DFT results

Q: What does HSE06 hybrid DFT give for SnCdCu2Te4 (I-42m)?
A: The calculated occupied-unoccupied gap is 0.689 eV.

Task: estimate the r2SCAN meta-GGA result for Ga-site Cu in hexagonal GaInO3 (substituted fraction x = 1/6) (remark: doubtful: two programs disagree under PBEsol).
Answer: calculated occupied-unoccupied gap 0.877 eV

Task: estimate the GW (G₀W₀@r2SCAN) result for N-site S (site 1 of 3) in CrMg2SrN4 (Pmn2_1) (substituted fraction x = 1/16).
Answer: calculated occupied-unoccupied gap 1.461 eV

Q: What does HSE06 hybrid DFT give for La-site Ra in a sheet of TlLaI (substituted fraction x = 1/8)?
A: The calculated occupied-unoccupied gap is 0.000 eV.

Task: estimate the HSE06+D3(BJ) result for As substituting for Te (next to 1 Pt and 2 Sn) in SnPtS2Te2 (Pm) (1 in 8).
Answer: calculated occupied-unoccupied gap 0.000 eV

Task: estimate the DD-r2SCANH result for the neutral O vacancy (5-fold site) in UNa4O5 (I4/m) (40 atoms per supercell).
Answer: calculated occupied-unoccupied gap 2.168 eV, net spin magnetisation per cell 2 μB and maximum local spin moment 1.034 μB

Q: What does GGA-PBEsol give for the neutral P self-interstitial in GaIn5P4Sb2 (C222) (24 atoms per supercell) (remark: doubtful: it relaxed to a cell whose proportions differ from the given one's by over 8%)?
A: The calculated occupied-unoccupied gap is 0.000 eV.

Q: What does HSE06 hybrid DFT give for Cr substituting for Ta in M-type GdTaO4 (C2/c) (1 in 4)?
A: The calculated occupied-unoccupied gap is 2.557 eV, the net spin magnetisation per cell is 29 μB and the maximum local spin moment is 6.954 μB.

Task: estimate the HSE06 hybrid DFT result for Sb-site Sn in Ba3Sb2P (P-62m) (dopant: Sn, 25%) (remark: doubtful: the run may have ended in a false, metastable or unconverged electronic or spin state).
Answer: calculated occupied-unoccupied gap 0.000 eV

Task: estimate the HSE06 hybrid DFT result for the neutral Si vacancy (11-fold site) in Ru3Ta2Si2 (R3m) (28 atoms per supercell).
Answer: calculated occupied-unoccupied gap 0.000 eV

Task: estimate the GGA-PBEsol result for Ca-site Pd in C2A (Ima2) (dopant: Pd, 6.25%).
Answer: calculated occupied-unoccupied gap 0.463 eV

Task: estimate the DD-RSH-CAM result for Hf-site Ta in GaHfF5 (C2/c) (substituted fraction x = 1/4).
Answer: calculated occupied-unoccupied gap 5.994 eV and net spin magnetisation per cell 1 μB